Simulation summary

Ta2Pt3S8 (space group No. 55) / r2SCAN+rVV10 / shear modulus: 28 GPa / Young's modulus: 69 GPa
Ag2ZnIn2S5 (space group No. 8), P interstitial defect / r2SCAN, against HSE06's band edges / defect's donor level, below the conduction-band bottom: 0.37 eV / defect's acceptor level, above the valence-band top: 1.02 eV / defect's deepest level, from the nearer band edge: 0.37 eV
Sr2CoO4 (space group I4/mmm) / r2SCAN (remark: the magnetic order is undecided) / net moment: 0.29 μB/atom
Pd2Se3 (space group No. 166) / r2SCAN+rVV10 / bulk modulus: 67 GPa